When Ti2CuAl2 [I4mm] is calculated with DFT-r2SCAN, the density of states within about 0.2 eV of the Fermi level is 0.609 states/eV per atom.